## InGaTe5 in I-4, (100) surface, against: TiO2
band alignment in G0W0 (on r²SCAN's bands) results
G₀W₀ VBO for holes coming from rutile TiO2: -1.81 eV
G_0W_0 min(CBO, VBO) vs. rutile TiO2: -1.81 eV

## Zn2SrAs2 in P-3m1
r2SCAN results
E_f: -0.81 eV atom⁻¹

## NiAcGe in P4/nmm
r²SCAN+rVV10 results
net spin moment: 0.00 μ_B/atom

## Sn3Ti5 in P63/mcm
r2SCAN results
E_f: -0.39 eV atom⁻¹

## TiInSBr5 in P2/m, orbitals: Br In S Ti
r²SCAN+rVV10 results
E_exf per unit area: 12.1 meV/Å^2
Br s-projected share of the highest occupied states of the isolated monolayer: 0.0 %
Br p contribution to the monolayer valence band maximum: 51 %
In s-projected share of the highest occupied states of the isolated monolayer: 0.0 %
In p contribution to the monolayer valence band maximum: 0.0 %
S s-projected share of the highest occupied states of the isolated monolayer: 0.0 %

## Ga-doped Si (10^17.5 cm⁻³) grown at 720 °C
VASP (PBEsol with hybrid band edges) results
log10 of the p-type carrier density in 1/cm³: 17.44
acceptor depth: 0.0431 eV

## ZnSe doped to 10^16.89 cm⁻³ with nitrogen and grown at 1000 °C with the anion chemical potential a fraction 0 of the way from the anion-poor to the anion-rich limit
VASP (PBEsol) results
remark: in holes, at the solubility limit
log10 of the maximum achievable doping in cm⁻³: 18.86

## AlLiNa2H6 in Fm-3m
r2SCAN results
cell volume per atom: 9.7 Å³/atom

## La3Pd4 in R-3
r²SCAN+rVV10 results
E_f: -0.84 eV atom⁻¹

## La2TeF4 in R-3m
r2SCAN results
E_f: -3.90 eV atom⁻¹

## β-GaS in P63/mmc
optB86b-vdW results
volumetric mass density: 3.86 g/cm^3
decomposition energy (negative if stable): -89 meV atom⁻¹
expt.: density 3.75 g/cm³ (hexagonal)

## CaSeO4 in Cmce
r2SCAN results
volumetric mass density: 3.67 g/cm^3
decomposition energy (negative if stable): -112 meV atom⁻¹
E_coh: 4.48 eV atom⁻¹
expt.: CaSeO4 (tetragonal, I41/a): density 3.93 g/cm³

## AgPdLu2 in Fm-3m
PBEsol results
calculated band gap E_g: 0.00 eV

## Bi3Ba2 in Immm
PBE results
E_f: -0.79 eV atom⁻¹

## Gd3O4I in R-3m
BEEF-vdW results
remark: the magnetic order is undecided
highest magnetic moment on any atom: 6.76 μB
magnetisation μ_0M: 0.54 T
FM stabilisation energy against the most favourable competing order: -4 meV per magnetic atom

## Mg3Lu in P4/nmm
r2SCAN results
volumetric mass density: 4.27 g/cm^3
decomposition energy (negative if stable): 12 meV atom⁻¹
E_coh: 2.39 eV atom⁻¹
D(E_F): 0.36 per eV per atom

## ZnBa2Cl6 in Pc
r²SCAN+rVV10 results
E_f: -2.48 eV atom⁻¹

## TiAg2O3 in C2/m
r²SCAN+rVV10 results
volumetric mass density: 6.60 g/cm^3
decomposition energy (negative if stable): 6 meV atom⁻¹
E_coh: 5.06 eV atom⁻¹

## Pr3Pd6Ga2 in Im-3m
a learned potential, on a structure that the potential relaxed and DFT didn't results
volume after relaxation with a machine-learning interatomic potential instead of DFT: 19.33 Å³/atom
MLIP formation energy (MLIP-relaxed structure, no DFT relaxation): -0.856 eV atom⁻¹
ΔE_MLIP vs. competing phases (MLIP-relaxed, not DFT-relaxed): 29 meV atom⁻¹

## (001)-oriented Ir2CsP2 surface in I4/mmm, another cut
PBE results
surface energy σ: 0.49 J m⁻²

## Me2BSMe at 200 °C
B3LYP-D3(BJ) saddle energies with OrbMol vibrations in transition-state theory and a hole-coating simulation results
log10 of the saturation exposure for the hole, in Pa·s: 7.21

## Sn4Ir4Ba3 in I-43m
r²SCAN+rVV10 results
volumetric mass density: 9.94 g/cm^3
decomposition energy (negative if stable): -11 meV atom⁻¹
E_coh: 5.19 eV atom⁻¹
D(E_F): 0.62 per eV per atom

## TlCl3 in Cmcm, (010) surface
r²SCAN+rVV10 results
surface energy σ: 0.12 J m⁻²

## Si: the Si(001) surface with 1 C, 2 Ge and 1 H added, structure 87b69d
r2SCAN results
net change in energy since the start: -0.51 eV